DFT results

Crystal & Space group & Case & Method & Remark & E$_f$ [eV] \\
\hline
In5P2AsSb2 & Cm & neutral P vacancy (site 2 of 2), 30-atom cell, from the pure elements & GGA-PBEsol & doubtful & 2.19 \\
ordered GaSe$_{0.75}$S$_{0.25}$ & P3m1 & neutral missing sulfur atom (v$_{\mathrm{S}}$), 32-atom supercell, referenced to the pure elements & PBE+D3(BJ) & - & 3.35 \\